monoclinic hafnia, Ta–Ba defect pair (Ta_Hf–Ba_Hf), charge 0, spin 1/2, about C1 symmetry, nucleus: Hf with 7 O at 2.03 to 2.23 Å, 2.16 Å from the atom with the most spin; PBEsol on HSE06 geometries (remark: this charge is never the stable one; the isotropic part lacks core polarization); A_iso(¹⁷⁷Hf) -8.64 MHz; ¹⁷⁷Hf dipolar HFC A_dip (A∥ = A_iso + 2A_dip) -0.42 MHz